monoclinic InRbBr₄ [P2₁/c]
functional: PBEsol
mean electronic relative permittivity: 3.792
long-wavelength refractive index (mean over directions): 1.947
lowest optical phonon at the zone centre (negative if imaginary): 17.36 cm⁻¹